DFT results

rocksalt InP in Fm-3m, Fe_In, with 6.25% iron by DFT-PBEsol -> DOS within ~0.4 eV of EF 0.479 states/eV per atom
MoTiHf2N2 in Amm2 by DFT (LDA) -> DOS within ~0.2 eV of EF 0.549 states/eV per atom
ordered PbS0.25Se0.75 in Pmm2, In_Pb (site 3 of 3), with 25% indium by DFT (LDA) -> computed energy gap between occupied and unoccupied states 0.000 eV
Ga6Al2As7Sb in Cm by hybrid DFT (HSE06) -> cell length a 13.33 angstrom, length of lattice vector b 8.092 angstrom, unit cell dimension c 7.002 angstrom, density 4.919 g/cm^3, avg. NN distance rNN 2.466 angstrom, interaxial angle β in the conventional cell 90.01 deg
RbO4I in I41/a, (001) surface, 9.7 Å film by SCAN -> computed VBM–CBM gap 3.4 eV
ZnAgYLa in F-43m by DFT (LDA) -> DOS within ~0.2 eV of EF 1.127 states/eV per atom, mean Fermi velocity ⟨vF⟩ 2.899 10⁵ m/s
Mo2TiS5Se in Cm, freestanding sheet, number of layers: 2 by HSE06+D3(BJ) -> computed VBM–CBM gap 0.5 eV
Lu5Si3O in Fmmm, neutral Lu vacancy (17-fold site), 36-atom cell by DFT (r2SCAN) -> average nearest-neighbor outward relaxation at the defect site 0.179 angstrom, maximum host-atom displacement 0.268 angstrom